compound, space group, case, method, remark, result, expt.
ordered In0.25Ga0.75P, "Pm, monoclinic", -, WC, -, calculated smallest direct gap 0.943 eV, -
Cu3TaS3Te, "R3m, rhombohedral", strained +3.38% in shear between [0001] and [1-100], DFT-HSE06, -, calculated smallest direct gap 3.027 eV; energy relative to the unstrained cell 2.363 meV/atom; shear stress 0.975 GPa, -
GaBP2, "Pmc21, orthorhombic", -, TPSS, -, calculated smallest direct gap 0.636 eV, -
CdPb5S2Se4, "P1, triclinic", -, DFT (LDA), -, calculated smallest direct gap 0.535 eV, -
HgGeCl6, "R-3, rhombohedral", -, DFT-HSE06, -, calculated smallest direct gap 2.462 eV, -
CaMg2Ga2N4, "Cm, monoclinic", -, HSEsol, -, calculated smallest direct gap 2.817 eV, -
In5Ga2P5As2, "R3m, rhombohedral", (0001) plane strained biaxially by -1.5%, DFT-HSE06, -, "calculated smallest direct gap 0.950 eV; energy relative to the unstrained cell 5.360 meV/atom; mean in-plane stress, positive in tension -2.344 GPa", -
SnPb3Se3Te, "R3m, rhombohedral", -, DD-RSH-CAM, -, calculated smallest direct gap 1.451 eV, -
RbO2Cl, Cmcm, +5.4% shear strain between [001] and [100], DFT-HSE06, -, calculated smallest direct gap 4.811 eV, -
Ga2S3, "Imm2, orthorhombic", "+1% biaxial strain in (001), no Poisson relaxation", evGW0@r2SCAN, -, calculated smallest direct gap 3.325 eV, unstrained Ga2S3 (Cc): band gap 3.2 eV
Mg2CuGaSe4, "I-42m, tetragonal", -, HLE17, -, calculated smallest direct gap 1.819 eV, -
GeF4, "I-43m, cubic", 2 GPa, HSE06+D3, -, calculated smallest direct gap 8.238 eV, -
cubic CsCaCl3, -, -, GW (G0W0 from HSE06), -, calculated smallest direct gap 8.673 eV, -
Al4PAsSb2, "R3m, rhombohedral", strained +3.6% in shear between [1-100] and [11-20], DFT-r2SCAN, -, calculated smallest direct gap 0.755 eV, -
Si3Ge2Sn, "I-4m2, tetragonal", -3.6% [001] uniaxial strain, revM06, -, calculated smallest direct gap 1.614 eV, -
SnGe, F-43m, "+4.5% biaxial strain in the (001) plane, other dimensions held", DFT-HSE06, doubtful, calculated smallest direct gap 0.301 eV, -
NaLi2Zr3Rh3Sn3, "Imm2, orthorhombic", -, DFT-HSE06, -, calculated smallest direct gap 1.756 eV, -
SnGeSi6, Pmm2, +3% shear strain between [010] and [001], PBE0, -, calculated smallest direct gap 1.481 eV, -
BiN2F5, "Immm, orthorhombic", strained +1.2% in shear between [010] and [100], GW (G0W0 from HSE06), -, calculated smallest direct gap 7.148 eV, -
PbGeO4, "I41md, tetragonal", -, PBE0, -, calculated smallest direct gap 2.116 eV, -
Mg3CdTeS3, "R3m, rhombohedral", -, DFT-HSE06, -, calculated smallest direct gap 2.571 eV, -
Sc2CS, R3m, "+2% biaxial strain in the (0001) plane, other dimensions held", TASK, -, calculated smallest direct gap 1.355 eV, -
CaTiN2, "P4/nmm, tetragonal", -, DFT-r2SCAN, -, calculated smallest direct gap 1.177 eV, -
AlCl3, "R-3, rhombohedral", 1.5 GPa, DD-RSH-CAM, -, calculated smallest direct gap 8.848 eV, -